When TaHfTi<sub>2</sub>C<sub>2</sub>N<sub>2</sub> in No. 12 is calculated with SevenNet-0 (machine-learned potential), the formation energy is -1.3 eV per atom.

We ran DFT-LDA on In<sub>2</sub>Mg<sub>2</sub>O<sub>5</sub> in No. 194 (remark: doubtful: it includes the strain energy of another functional's geometry) and found that its formation energy is -2.3 eV per atom.

We ran r²SCAN+D3(BJ) on Te<sub>2</sub>AsPCl<sub>2</sub> in No. 8 and found that its formation energy is -0.3 eV per atom.

We ran MACE-MPA-0+D3(BJ) (machine-learned potential) on Bi<sub>4</sub>Sb<sub>2</sub>Se<sub>3</sub> in No. 164 and found that its formation energy is -0.2 eV per atom.

When TiCoPtZn in I-4m2 is calculated with HSE06 hybrid DFT (remark: doubtful: it includes the strain energy of another functional's geometry), the formation energy is -0.8 eV per atom.

When CdPb<sub>4</sub>Te<sub>5</sub> in No. 187 is calculated with HSE06 hybrid DFT (remark: doubtful: it includes the strain energy of another functional's geometry), the formation energy is -0.4 eV per atom.

When Ni3Ag in Pm-3m is calculated with BLYP, the formation energy is 0.2 eV per atom.

When SrK6F8 in R-3 is calculated with DFT (PBEsol), the formation energy is -2.9 eV per atom.